First-principles data

Task: estimate the r²SCAN result for hexagonal ordered ScTe₀.₅Se₀.₅ (P-6m2, hexagonal).
Answer: formation enthalpy -1.57 eV per atom

Task: estimate the PET-OMat-S (machine-learned potential) result for Ca4Pd4MgZn (C2/m).
Answer: softest optical mode frequency at q = 0 (negative if unstable) 64.74 1/cm

Task: estimate the r²SCAN result for tetragonal Ti-Bi compound Ti₂Bi (I4/mmm, tetragonal) (biaxial ε_∥ = +3%, (100) plane).
Answer: softest optical mode frequency at q = 0 (negative if unstable) 65.24 1/cm

Task: estimate the rVV10 result for Nb2Mo2V3CrC4 (I4mm) (remark: doubtful: it includes the strain energy of another functional's geometry).
Answer: mixing energy relative to NbMoCr₂C₂ and NbMoV₂C₂ in the P4mm structure -12.70 meV per atom

Task: estimate the r²SCAN result for Hf2ZrVN4 (P-6m2).
Answer: mass per unit volume 10.48 g/cm^3, ⟨d_NN⟩ 2.208 Å, unit cell dimension a 3.069 Å, cell parameter along the c axis 10.79 Å and mean bond length between the V site and its 6 nearest neighbours 2.156 Å

Q: What does rSCAN give for monoclinic Ga₂Al₂Te₅S (Cm, monoclinic) (remark: doubtful: it includes the strain energy of another functional's geometry)?
A: The formation enthalpy is -0.50 eV per atom.

Q: What does r²SCAN give for monoclinic MgCu₂SnSSe₃ (Cm, monoclinic) (remark: without LO-TO splitting)?
A: The highest Γ-point phonon frequency is 333 1/cm.

Q: What does HSE06+D3(BJ) give for orthorhombic Lu₂S₂BrI (Pmm2, orthorhombic)?
A: The formation enthalpy is -2.28 eV per atom.

Q: What does rSCAN give for orthorhombic V-Al compound VAl (Cmmm, orthorhombic) (remark: doubtful: it includes the strain energy of another functional's geometry)?
A: The formation enthalpy is -0.29 eV per atom.

Task: estimate the PBEsol+D3 result for trigonal cadmium mercury selenide Cd₅HgSe₆ (P3m1, trigonal) (remark: doubtful: it includes the strain energy of another functional's geometry).
Answer: formation enthalpy -0.46 eV per atom

Q: What does r²SCAN give for trigonal scandium gallium aluminum nitride ScGaAl₂N₄ (P3m1, trigonal) (uniaxial strain ε = -1% along [0001])?
A: The mean atomic volume is 11.6 Å³ per atom.

Q: What does HSE06 give for AlIn2Se2S2 (C2/m)?
A: The mean atomic volume is 22.0 Å³ per atom.

Q: What does r²SCAN give for cubic Zr-Rh-Cu compound ZrRh₂Cu (Fm-3m, cubic) (with the lattice vectors of NbRh₂Cu)?
A: The N(E) within ~0.2 eV of E_F is 0.825 states/eV per atom, the mean magnitude of the group velocity on the Fermi surface is 2.895 10⁵ m/s, the free-carrier plasma energy averaged over all directions is 4.398 eV and the orientationally averaged ρλ figure of merit is 10.48 10⁻¹⁶ Ω m².

Task: estimate the PBEsol result for RbCs2P (Fm-3m) (remark: doubtful).
Answer: static k value 26.8

Task: estimate the r²SCAN+rVV10 result for tetragonal Ba-Mg-Zn compound BaMgZn (P4/nmm, tetragonal).
Answer: mean atomic volume 30.8 Å³ per atom

Q: What does PBEsol give for rhombohedral Ta-Ti-Ir compound Ta₂Ti₃Ir (R-3m, rhombohedral)?
A: The softest optical mode frequency at q = 0 (negative if unstable) is 90.73 1/cm.